Crystal, Symmetry, System, Method, Remark, Result
gas-phase electron-impact dissociative ionization e + SnOCl2 → SnCl2⁺ + O + 2e, -, -, r2SCAN-D4//ωB97X-D3(BJ), not checked against measurements, thermodynamic threshold (T = 0 K) 12.26 eV
Ru growth on Ru(0001) by thermal ALD (RuCp2 → CH3CH2I → H2), -, "doses: 10 Pa for 2 s then 100 Pa for 10 s then 100 Pa for 10 s, with 5 s purges", a mean-field microkinetic model on optB88-vdW//rev-vdW-DF2 (worse than guessing on published processes), "this model missed its lab check; the model has no sink for the precursor's carbon, so any that stays limits growth; self-limited growth, with solid C favoured", net growth per cycle of ruthenium at a deposition temperature of 400 °C 0.23 atoms/nm²
one N atom replacing one O atom in a-InGaZnO4, -, at an O site with original bond lengths of 1.84 and 1.88 Å (Ga–O) and 2.03 Å (Zn–O), hybrid DFT (HSE06), "a learned potential made the glass; not checked against measurements, and a related check on crystals missed; one site in one model", "energy of reaction of ½N2 with the oxygen vacancy of charge 0 to give a filled site of charge -1 (Fermi level at the bottom of the conduction band, negative if energetically favourable) 0.28 eV; energy of reaction of ½N2 with the oxygen vacancy of charge +2 to give a filled site of charge -1 (Fermi level at the bottom of the conduction band, negative if energetically favourable) 0.15 eV"
α-Al2O3, R-3c, "C on Al's site next to N on O's site, charge +1, spin 1/2, about C1 symmetry, nucleus: O with 3 Al at 1.80 to 1.93 Å, 2.49 Å from the atom with the most spin", hybrid DFT (HSE06), this charge is never the stable one, oxygen-17 hyperfine interaction tensor eigenvalue closest to zero -2.80 MHz; principal component of A(¹⁷O) with the second-largest magnitude -3.01 MHz; principal component of A(¹⁷O) with the largest absolute value -115 MHz; core-polarization contribution to the ¹⁷O isotropic hyperfine coupling constant 30.9 MHz
PtAl2, Fm-3m, "one H atom captured by the Al monovacancy, H adjacent to 1 Pt and 1 Al", r2SCAN+rVV10 on rescaled r2SCAN geometries, not checked against measurements, "interstitial H–vacancy binding energy without zero-point correction (positive = attractive) 0.61 eV; vacancy trap binding energy for the hydrogen interstitial (attraction positive, r2SCAN ZPVE included) 0.62 eV"
m-HfO2, -, "Co_Hf center, energetically preferred configuration in each charge state", hybrid DFT (HSE06), the supercell may bias an open shell's anisotropy; not checked against measurements, "change in formation energy per unit tensile biaxial strain in the (001) plane for charge state -2 with the Fermi level at the valence band maximum -76 meV/%; dE^f/dε under [100] uniaxial tension, charge state -2, EF = EV -88 meV/%"
germanium dangling bond back-bonded to three oxygen atoms near the interface of GeO2 with Ge(111), -, "5.9 Å into the amorphous GeO2 from interface 2, total charge 0, reaction: Ge• + H2 → Ge-H + H", r2SCAN + harmonic transition-state theory, one path at one site in one model; only H's modes are counted; no tunnelling; not checked against measurements, "ratio of forward rate constants for H and D, kf(H)/kf(D), at 125 °C 4.1; ratio of forward rate constants for H and D, kf(H)/kf(D), at 400 °C 2.7; factor by which the reverse reaction is faster with hydrogen than with deuterium at 125 °C 1.7; factor by which the reverse reaction is faster with hydrogen than with deuterium at 400 °C 1.6"
gas-phase formation of IrH(acac)(NH2)(CO) from Ir(acac)(CO) and NH3 via oxidative addition, -, acac: acetylacetonate, ωB97X-D3(BJ), "a species has a lower, rearranged form", reaction entropy change ΔS at 298 K and a pressure of 1 bar -152.1 J/(mol K); ZPE correction to ΔH_rxn 3.8 kJ mol⁻¹
aqueous [LaF(H2O)8]²⁺, -, "capped square antiprismatic, singlet", ωB97M-V/SMD//B3LYP-D4 with no outer waters, -, IAO charge on La 1.72 e; IAO charge on the F ligand -0.69 e; IAO group charge averaged over the water ligands 0.12 e; highest IAO charge on any H atom 0.426 e
β-Si3N4(0001) terminated with 6.0 NH2 and 6.0 NH groups per nm², -, "reaction N-HfCl(NH2)2* + NH3 → N-Hf(NH2)3* + HCl (co-reactant's ligand exchange; following N-H* + HfCl4 → N-HfCl3* + HCl and then N-HfCl3* + NH3 → N-HfCl2(NH2)* + HCl and then N-HfCl2(NH2)* + NH3 → N-HfCl(NH2)2* + HCl; the grafted Hf is bonded to one N and three NH2 of the surface), surface supercell of 1.50 nm²", r2SCAN+rVV10, -, "zero-point vibrational energy (ZPVE) correction to the barrier height, measured from the adsorbed state 0.02 eV; ZPE(TS) − ZPE(separated reactants) 0.09 eV; ZPE correction to the adsorption energy of the unreacted adsorbed state 0.07 eV; zero-point energy correction to the reaction energy from the separated reactants to the separated products -0.10 eV"
"H-transfer step from adsorbed BHOH to the W(110) surface, BHOH* → BOH* + H*", -, -, rev-vdW-DF2, not checked against measurements, "reaction energy relative to isolated adsorbed species, without coadsorbate interactions -0.18 eV"
amorphous Zn2SiO4, -, "reaction Si-O + HF → Si-F + H-O of one molecule with one Si-O bond, at one 1.6 Å bond picked for a low transition state, with the attacked Si bonded to 4 O, and the leaving O to 1 Si and 1 Zn at an angle of 109° to the bond", rev-vdW-DF2 on r2SCAN+rVV10 geometries, "barely checked against measurements; a learned potential made the glass; other bonds change too; probably about 0.2 eV too low, to judge by coupled cluster on molecules; the search is unsure in glasses with a metal; the molecule is no longer intact at the start; a higher saddle may lie on the way", activation energy Ea from the lowest-energy pre-reaction state at the bond 0.44 eV